When the reaction O-H* + HfCp(NMe2)3 → O-Hf(NMe2)3* + CpH (HfCp(NMe2)3 = (cyclopentadienyl)tris(dimethylamido)hafnium) on hydroxylated monoclinic HfO2(-111), with 2.3 terminal OH and 2.3 bridging OH per nm² (1.31 nm² cell) is calculated with rev-vdW-DF2//r2SCAN+rVV10 (remark: not checked against measurements), the reaction energy including product desorption, relative to the separated reactants is -1.35 eV.